Computed values

We ran PBEsol ΔSCF on r2SCAN+rVV10 geometries on an O atom (bonded to C) of intact adsorbed CO on bare (0001)-oriented ruthenium surface (adsorbate coverage of 0.99 per nm²) and found that its core-level O 1s binding energy (from the Fermi level, calibrated to one measured line) is 531.75 eV.
We ran detailed balance with unit sticking on RPBE//rev-vdW-DF2 on adsorbed MoOBr$_{2}$ on Mo(111) (remark: the same calculation in rev-vdW-DF2 missed its lab check on binding energies) and found that its log10 of the desorption rate constant in s⁻¹ (200 °C) is -33.6, its log10 of the desorption rate constant in s⁻¹ (300 °C) is -24.5 and its log10 of the desorption rate constant in s⁻¹ (400 °C) is -18.1.
We ran r2SCAN+rVV10 on a 180° domain wall of (010) orientation in HfO$_{2}$ in its polar orthorhombic Pca2_1 structure (wall model: tetragonal pattern reversed, polar layers in register (local Pbca symmetry), ε$_{biaxial}$ = +1% across the polar axis) (remark: not checked against measurements) and found that its calculated band gap (of a single domain, on the supercell's k-mesh) is 4.97 eV, its calculated band gap (with the walls, on the supercell's k-mesh) is 4.87 eV, its valence band edge relative to a single domain's is -0.01 eV and its conduction band edge relative to a single domain's is -0.11 eV.
When the OH⁻ + V(OH)$_{2}$ fragmentation channel in DEA to gaseous V(OH)$_{3}$ is calculated with ωB97M-V//ωB97X-D3(BJ) (remark: not checked against measurements), the thermochemical threshold energy at 0 K is 2.21 eV.
When one Ca atom on free-standing single-layer h-BN with a tetravacancy (one N and its three neighbours) where O replaces each of the 6 rim atoms is calculated with rev-vdW-DF2 on r2SCAN+rVV10 geometries (remark: the same calculation in r2SCAN+rVV10 missed its lab check), the binding energy (at its deepest site, against the free atom, positive if bound) is 1.42 eV and the energy relative to an adatom on the pristine sheet (at its deepest site) is -1.22 eV.
When a magnesium substitutional (Mg$_\text{C}$) in cubic C (No. 227) (charge -1, spin 1/2, about C3v symmetry, nucleus: C with 4 C at 1.52 to 1.55 Å, 2.29 Å from the atom with the most spin, mean of 3 alike) is calculated with DD-PBE0 on HSE06 geometries, the isotropic ¹³C hyperfine coupling a is 32.9 MHz, the axial ¹³C hyperfine coupling b (A∥ = a + 2b) is 5.49 MHz and the net spin on the atom (in its Voronoi cell) is 0.042 electrons.
We ran rev-vdW-DF2//r2SCAN+rVV10 on the reaction N-H* + WCl5 → N-WCl4* + HCl at a full inhibitor layer of acetic acid (bound by AcOH + NH2* → C2H3O2* + NH3; 4.3 per nm²), less one molecule per cell, on amorphous Si$_{3}$N$_{4}$ surface with 4.3 NH$_{2}$ nm⁻² and 4.3 NH nm⁻² (lateral cell area: 1.16 nm²) (remark: not checked against measurements; its edge-sharing tetrahedra may be unusually reactive; one patch of a glass that a learned potential made; the slab has a lower form) and found that its reaction energy (from the separated reactants to the separated products) is -0.35 eV.
When tetragonal (P42/nmc) ZrO2 with Y on 6.25% of the cation sites and compensating vacancies on 1.56% of the O sites, with the dopants filling adjacent cation planes in turn, normal to the polar phase's c axis (stress-free, Zr30Y2O63 cell) is calculated with DFT-PBEsol, the shortest edge of the pseudocubic cell is 5.083 Å, the middle edge of the pseudocubic cell is 5.088 Å and the longest edge of the pseudocubic cell is 5.162 Å.
When a defect pair of a native carbon interstitial and a native carbon interstitial (C$_\text{i}$–C$_\text{i}$) in 4H-SiC (4H polytype, charge +1, spin 1/2, about Cs symmetry, nucleus: Si with 4 C at 1.81 to 1.86 Å, 2.68 Å from the atom with the most spin) is calculated with DFT-HSE06, the net spin on the atom (in its Voronoi cell) is 0.075 electrons, the net s spin on the atom (in its PAW sphere) is 0.005 electrons, the net p spin on the atom (in its PAW sphere) is 0.053 electrons and the net d spin on the atom (in its PAW sphere) is 0.010 electrons.
When P21/c-phase Hf$_{0.5}$Zr$_{0.5}$O$_{2}$ with 3.12% of cation sites La, 3.12% of cation sites Gd and 1.56% of O sites vacant to compensate charge (fully relaxed, single Hf$_{15}$Zr$_{15}$LaGdO$_{63}$ SQS) is calculated with DFT-PBEsol, the mean static permittivity (at fixed strain) is 19.9, the lowest principal static permittivity (at fixed strain) is 16.6, the middle principal static permittivity (at fixed strain) is 20.9 and the highest principal static permittivity (at fixed strain) is 22.1.
When hydrogen interstitial near the interface between orthorhombic HfO$_{2}$(100) and amorphous SiO$_{2}$ (within amorphous SiO$_{2}$, 0.8 Å off interface 2, attached to 1 O in charge state q = +1, to 2 Hf in charge state q = -1) is calculated with DFT-HSE06 (remark: one site in one model; shallow levels aren't counted; its depth differs with its charge), the stable charge with the Fermi level at the VBM of orthorhombic HfO2 is 1 e and the stable charge with the Fermi level at the CBM of orthorhombic HfO2 is -1 e.
When the ligand redistribution SiBr$_{4}$(g) + Al(CH$_{3}$)$_{3}$(g) → SiBr$_{3}$CH$_{3}$(g) + Al(CH$_{3}$)$_{2}$Br(g) is calculated with ωB97X-D3(BJ), the Si-C distance (new bond in the first product) is 1.84 Å, the Si-C Mayer bond order (new bond in the first product) is 1.20, the Hirshfeld charge on the Si in the first product is 0.30 e, the Al-Br distance (new bond in the second product) is 2.27 Å, the Al-Br Mayer bond order (new bond in the second product) is 1.12 and the Hirshfeld charge on the Al in the second product is 0.55 e.